| compound | space group | theory | ρ_calc [g cm⁻³] | formation energy with respect to competing phases [meV per atom] | density of states at the Fermi level [per eV per atom] | experiment |
|---|---|---|---|---|---|---|
| LiHg2Cd | Cmcm, orthorhombic | r2SCAN meta-GGA | 10.63 | -11 | 0.27 | - |
| Ti2InN | R-3m, rhombohedral | r2SCAN meta-GGA | 6.46 | 36 | 0.61 | Ti2InN (P63/mmc): density 6.54 g/cm³ (theoretical density from lattice parameters) |